We ran transition-state theory on HSE06-D3(BJ)//r2SCAN+rVV10 on the reaction O-[C4H12NSi]* + HfCl4 → O-HfCl3* + [C4H12NSi]Cl at a full inhibitor layer of bis(dimethylamino)dimethylsilane (bound by SiMe2(NMe2)2 + H* → SiC4H12N* + C2H7N; 2.1 per nm²), less one molecule per cell, on a-SiO$_{2}$ with an OH site density of 4.1 sites/nm² (1.45 nm² cell, gas at 10 Pa) (remark: not checked against measurements; one patch of a glass that a learned potential made; the reference layer relaxed to a lower form; the slab has a lower form; with estimated vibrations) and found that its log10(net TOF / s⁻¹) at 150 °C, without competing reactions is -9.2, its log10(net TOF / s⁻¹) at 250 °C, without competing reactions is -7.1 and its log10(net TOF / s⁻¹) at 350 °C, without competing reactions is -6.1.
We ran transition-state theory on rev-vdW-DF2//r2SCAN+rVV10 on the reaction Ru(dmbd)(CO)3 → Ru(dmbd)(CO)2* + CO (Ru(dmbd)(CO)3 = tricarbonyl(2,3-dimethylbutadiene)ruthenium) on beta-Si$_{3}$N$_{4}$ (0001) with 6.0 OH and 6.0 NH groups per nm² (1.50 nm² cell, gas at 10 Pa) (remark: this method missed its lab check on sticking probabilities; the slab has a lower form; with estimated vibrations) and found that its log10(net TOF / s⁻¹) at 150 °C, without competing reactions is -13.9, its log10(net TOF / s⁻¹) at 250 °C, without competing reactions is -11.4, its log10(net TOF / s⁻¹) at 350 °C, without competing reactions is -9.7 and its log10(net TOF / s⁻¹) at 450 °C, without competing reactions is -8.5.
When the reaction O-H* + MoO2Cl2 → O-MoO2Cl* + HCl at a full inhibitor layer of methanesulfonic acid (bound by MeSO3H + OH* → CH3SO3* + H2O; 3.6 per nm²) on a-Al$_{2}$O$_{3}$ with an OH site density of 7.2 sites/nm² (1.11 nm² cell, gas at 10 Pa) is calculated with transition-state theory on optB88-vdW//r2SCAN+rVV10 (remark: not checked against measurements; one patch of a glass that a learned potential made; the slab has a lower form; with estimated vibrations), the log10(net TOF / s⁻¹) at 250 °C, without competing reactions is -10.7, the log10(net TOF / s⁻¹) at 400 °C, without competing reactions is -8.4 and the log10(net TOF / s⁻¹) at 550 °C, without competing reactions is -6.9.
When the reaction O-H* + MoCl5 → O-MoCl4* + HCl at a full inhibitor layer of butylphosphonic acid (bound by BuPO3H2 + OH* → PC4H10O3* + H2O; 1.4 per nm²), less one molecule per cell, on model native oxide of W: a-WO$_{3}$, 4.1 OH nm⁻² (1.46 nm² cell, gas at 10 Pa) is calculated with transition-state theory on rev-vdW-DF2//r2SCAN+rVV10 (remark: not checked against measurements; one patch of a glass that a learned potential made; with estimated vibrations), the log10(net TOF / s⁻¹) at 250 °C, without competing reactions is 1.2, the log10(net TOF / s⁻¹) at 400 °C, without competing reactions is 0.7 and the log10(net TOF / s⁻¹) at 550 °C, without competing reactions is 0.4.
We ran transition-state theory on r2SCAN+rVV10 on the reaction [C2H5O]* + Hf(NMe2)4 → NMe2* + [C2H5O]Hf(NMe2)3 (Hf(NMe2)4 = tetrakis(dimethylamido)hafnium) at a full inhibitor layer of ethanol (bound by EtOH → C2H5O* + ½ H2; 5.7 per nm²) on bare Ru(0001) surface (1.57 nm² cell, gas at 10 Pa) (remark: not checked against measurements; from a constrained structure, not a true saddle; the separated products may be too high; the top may be a constrained point on the way into the layer; with estimated vibrations) and found that its log10(net TOF / s⁻¹) at 150 °C, without competing reactions is -19.9, its log10(net TOF / s⁻¹) at 250 °C, without competing reactions is -17.3 and its log10(net TOF / s⁻¹) at 350 °C, without competing reactions is -15.5.
We ran transition-state theory on HSE06-D3(BJ)//r2SCAN+rVV10 on the reaction C6H11O* + H2 → C6H12O + H* at a full inhibitor layer of 3-hexyne (bound by hexyne + H* → C6H11*; 3.0 per nm²) on m-ZrO$_{2}$($\bar{1}$11) hydroxylated with 4.5 bridging OH nm⁻² (1.33 nm² cell, gas at 10 Pa) (remark: r2SCAN+rVV10 missed its lab check on layers' densities and losses; a higher saddle may lie on the way) and found that its log10(net TOF / s⁻¹) at 150 °C, without competing reactions is -15.8, its log10(net TOF / s⁻¹) at 250 °C, without competing reactions is -11.2, its log10(net TOF / s⁻¹) at 350 °C, without competing reactions is -8.3 and its log10(net TOF / s⁻¹) at 450 °C, without competing reactions is -6.7.
When the reaction MoO2Cl2 → MoO2Cl* + Cl* at a full inhibitor layer of butanethiol (bound by BuSH + OH* → C4H9S* + H2O; 3.3 per nm²), less one molecule per cell, on a-HfO$_{2}$ with an OH site density of 6.7 sites/nm² (1.19 nm² cell, gas at 10 Pa) is calculated with transition-state theory on rev-vdW-DF2//r2SCAN+rVV10 (remark: not checked against measurements; from a constrained structure, not a true saddle; in the adsorbed product the ligand only bridges to the surface; one patch of a glass that a learned potential made; the product can fall back, so it assumes a further step that takes 1 s; with estimated vibrations), the log10(net TOF / s⁻¹) at 250 °C, without competing reactions is -4.2, the log10(net TOF / s⁻¹) at 400 °C, without competing reactions is -6.3 and the log10(net TOF / s⁻¹) at 550 °C, without competing reactions is -7.7.
When the reaction SiMe3(NEt2) → C7H18NSi* + H* (by C-H scission; SiMe3(NEt2) = (diethylamino)trimethylsilane) on bare Cu(111) surface (0.88 nm² cell, gas at 10 Pa) is calculated with transition-state theory on optB88-vdW//r2SCAN+rVV10 (remark: r2SCAN+rVV10 missed its lab check on sticking probabilities; assumes that the H is carried off), the log10(net TOF / s⁻¹) at 150 °C, without competing reactions is 1.9, the log10(net TOF / s⁻¹) at 250 °C, without competing reactions is 1.3, the log10(net TOF / s⁻¹) at 350 °C, without competing reactions is 1.0 and the log10(net TOF / s⁻¹) at 450 °C, without competing reactions is 0.8.